Computed values

r2SCAN+U predicts that Cr7IrTa8O32 in P-1 has a bulk modulus K of 184 GPa.
r2SCAN meta-GGA gives HfTa3Si2 in Fmm2 a net spin moment of 0.0 μB per atom.